Computed values

one H2O molecule on free-standing monolayer h-BN with a triangular 16-atom hole (ten B and six N) whose 12 rim atoms are replaced by O, relaxed defect asymmetric between its two sides, one designated the upper by RPBE-D3(0) on r²SCAN+rVV10 geometries (remark: r2SCAN+rVV10 missed its lab check on the few such cases measured; partly strain, at r2SCAN+rVV10's lattice constant) => diffusion barrier through the layer from the upper-side physisorption well 0.059 eV, ΔE‡ (in-pore well → highest point of the path through) 0.047 eV